compound & symmetry & case & functional & remark & result \\
\hline
initially bare monoclinic WO3(001), after adsorbing 1.8 HF per nm² & - & 1.08 nm² cell & r2SCAN+rVV10 & - & average Bader charge, before surface modification, on surface O atoms that receive 2 added H -0.79 e; mean net atomic charge (Bader) after modification, surface O with 2 added H neighbors -1.22 e \\
aqueous cleavage of the Ge-H bond of GeH2(GeH3)-H (a cluster model of germanium) by acid hydrolysis with H3O⁺ & - & extra explicit H2O: 3, etchant: 1 mol/L, pathway: direct, no adduct & r2SCAN-D4/SMD//B3LYP-D4 & this method missed its lab check; ωB97M-V's barriers for Ge and SiGe are far above those from measured etch rates & Gibbs free energy of activation ΔG‡ at 25 °C for the greatest climb from the reactants or any previously reached minimum 132.7 kJ mol⁻¹; lg(k/s⁻¹) per bond from Eyring theory at 25 °C and c(etchant) = 1 mol/L -10.5 \\
bare α-quartz SiO2(0001), closed by siloxane bridges & - & etch step (*O)2SiF2 + HCl(g) → (*O)SiClF2 + *OH (HCl breaking the Si-O back bond; once the site has reacted with 2 HF), 1.44 nm² cell & HSE06-D3(BJ)//r2SCAN+rVV10 & r2SCAN+rVV10 missed its lab check on barriers & E_act (adsorbed reactants → TS) 1.28 eV; transition-state energy relative to the separated reactants 1.04 eV; back-reaction barrier 0.81 eV; overall activation barrier ΔE‡ (largest uphill difference between any state and a subsequent one) 1.28 eV \\
Si dangling bond back-bonded to two Si and one O near the SiO₂/Si(001) interface & - & 1.2 Å into the Si from interface 1, total charge 0, reaction: Si• + NH3 → Si-NH2 + H & r2SCAN meta-GGA & one path at one site in one model; the bonds that change differ from those named; the released atom ends up bonded, not free; only one step of a longer route, starting from an intermediate; not checked against measurements & transition-state energy, ETS, with the bare neutral dangling bond and NH₃ in the gas phase as the energy zero 0.06 eV \\
Zr(C2H4)I3 adsorbed on Al-terminated D023-ZrAl3(110) & - & - & rev-vdW-DF2 & this method missed its lab check & formation energy relative to Zr(s), CH₄(g), HI(g) and H₂(g) -4.83 eV \\
GeO₂(110) (rutile, P4_2/mnm, clean surface) & - & etch step SOCl2(g) → Cl (on 1 Ge) + SOCl (on 1 Ge and 1 O) (SOCl2 breaking its S-Cl bond), 1.07 nm² supercell & RPBE//r2SCAN+rVV10 & not checked against measurements; sensitive to the slab's thickness & adsorption energy of the pre-reaction complex (negative if exothermic) 0.33 eV; reaction energy from separated reactants to product -0.01 eV \\
amorphous indium gallium zinc oxide with an atomic ratio of In:Ga:Zn = 2:1:3 & - & O atom (bonded to 2 In and 2 Zn; 3.02 Å from the defect) at interstitial H (charge +1; as a hydroxyl; nearest metals Zn at 2.4 Å, In at 2.5 Å, Zn at 2.7 Å, In at 2.7 Å and Ga at 3.0 Å) & r2SCAN meta-GGA & not checked against measurements; a learned potential made the glass; includes a lasting rearrangement of the glass; without the cell's charged background, about 0.2 eV higher per unit of positive charge; with the core hole its sign may differ & initial-state contribution to the O 1s binding energy shift from the average over O atoms in the defect-free film 0.17 eV; initial-state contribution to the O 1s binding energy shift, referenced to the same atom with no defect present 0.01 eV \\
iron on the gallium site near the interface of a-Al₂O₃ on a-InGa₃Zn₂O₈ & - & d = 0.4 Å from interface 1 into a-InGa₃Zn₂O₈, local coordination 4 × O & HSE06 hybrid DFT & one site in one model & total spin magnetisation in charge state 0 5 μB; d_min of the Fe atom (bond to O, q = 0) 1.837 angstrom; IAO-based partial atomic charge on Fe at total charge 0 1.79 e; Hirshfeld spin population of the most spin-polarized atom, Fe, charge state 0 4.18 μB \\
In-Zn-O in the amorphous phase (In:Zn at. ratio 2:1) & - & O atom (bonded to 3 In; 3.38 Å from the defect) at an O vacancy (charge +2; the missing O was bonded to 3 In; nearest metals In at 2.0 Å, In at 2.5 Å, In at 3.4 Å, In at 3.5 Å and In at 3.7 Å) & HSE06 on r2SCAN geometries & such values missed their lab check; a learned potential made the glass & ¹⁷O C_Q 4.54 MHz \\
Si_Hf near the interface of amorphous SiO₂ capped with orthorhombic Hf₀.₅Zr₀.₅O₂(100) & - & 4.5 Å from interface 1 on the orthorhombic Hf₀.₅Zr₀.₅O₂ side, site coordinated by 7 O & HISS & one site in one model; the same calculation in HSE06 missed its lab check & U_eff = E(q+1) + E(q−1) − 2E(q) at q = -1 -0.16 eV \\
wurtzite AlN & P63mc & B on Al's site next to a vacancy of N, charge 0, spin 1/2, about Cs symmetry & PBEsol on HSE06 geometries & - & sum of Al atomic spin populations 0.31 electrons; sum of B atomic spin populations 0.46 electrons; sum of N atomic spin populations 0.23 electrons \\
amorphous indium gallium zinc oxide with an atomic ratio of In:Ga:Zn = 1:1:2 & - & O atom (bonded to 1 In and 3 Zn; 3.53 Å from the defect) at an O vacancy (charge 0; the missing O was bonded to 2 In and 2 Zn; nearest metals Zn at 1.6 Å, In at 1.9 Å, In at 2.4 Å, Zn at 2.6 Å and Ga at 3.3 Å) & r2SCAN meta-GGA & such values missed their lab check; a learned potential made the glass & ¹⁷O C_Q 2.87 MHz; ηQ 0.05 \\